## thortveitite-type O7Sc2Si2
PBEsol results
mean Sc-site bond distance (CN = 6): 2.117 Å